formula	space group	method	result
HfInSe	P4/nmm	PBEsol	bulk modulus B_0 106 GPa
ScV3B8	P6/mmm	PET-OMat-S (machine-learned potential)	G_Hill 230.8 GPa; E_VRH 528.4 GPa; elastic tensor component C11 620.4 GPa; elastic tensor component C12 99.74 GPa; elastic tensor component C13 94.31 GPa; elastic tensor component C33 441.5 GPa